Computed values

At the DFT-r2SCAN level, HfZrCSi in Pmc2_1 shows an average distance from Hf to its 7 nearest neighbors of 2.644 angstrom.